First-principles data

Compound	Method	Intralayer diffusion barrier [eV]	Downward interlayer diffusion barrier [eV]	log₁₀ of the island number density in cm⁻²	Uncovered fraction of the seed surface after depositing 1 ML [%]	Fraction of atoms exchanged into the seed layer [%]
Cu on Cu(100) at +2% strain, at 400 K and 0.05 ML/s	VASP (PBE)	0.575	0.671	12.09	10.9	0.0
aluminum homoepitaxy on the (100) surface with −2% lattice strain, a growth temperature of 280 K and a growth rate of 0.5 ML/s	VASP (PBE)	0.418	0.279	12.71	2.63	0.0